DFT results

formula, system, theory, remark, stable defect charge state q from VBM to CBM of Si [e]
oxygen vacancy (V_O) in the vicinity of the SiO2/Si(001) interface, "0.6 Å into the amorphous SiO2 from interface 2, at a site bonded to 2 Si", TASK, one site in one model; shallow levels aren't counted, 0.00